Computed values

According to PBE, Ba<sub>2</sub>AsTaO<sub>6</sub> (Fm-3m, No. 225) has a conduction-band effective mass of 0.63 m0.
At the PBE level, ordered In<sub>0.25</sub>Ga<sub>0.75</sub>Sb (P-43m, No. 215) shows a volume of 31.5 Å3/atom.
At the HSE06 level, CsAg<sub>3</sub>O<sub>2</sub> (P-3m1, No. 164) shows a calculated minimum direct band gap of 2.650 eV.
According to PBEsol+U, CaTi<sub>2</sub>O<sub>4</sub> (Cmcm, No. 63) (ε_[010] = -1.6%, uniaxial) has a density of electronic states g(E) within roughly 0.4 eV on either side of the Fermi level of 0.355 states/eV per atom.
At the PBE+D3(BJ) level, CdMg<sub>4</sub>S<sub>4</sub>Te (R3m, No. 160) (+2% biaxial (0001) strain at constant perpendicular cell length) shows a calculated band gap of 0.76 eV.
At the PBEsol level, zinc-blende GeC (F-43m, No. 216) (ε<sub>biax</sub> = +2% in the (001) plane) (remark: without LO-TO splitting) shows a top zone-centre optical mode of 642 cm⁻¹.
According to PBEsol, BaFe<sub>2</sub>P<sub>2</sub>I<sub>2</sub> (Immm, No. 71) (remark: doubtful: the cells may differ in a second way, such as a distortion that only some of them made, so their differences needn't come from the stated change) has a density of electronic states g(E) within roughly 0.2 eV on either side of the Fermi level of 0.369 states/eV per atom, a spin polarisation near the Fermi level of 0.25 % and a largest single-site spin moment (m<sub>max</sub>) of 1.219 μ_B.
According to PBEsol, SrBaTi<sub>2</sub>O<sub>6</sub> (P4/mmm, No. 123) (remark: doubtful) has a directionally averaged hole effective mass (harmonic mean) of 1.147 m0.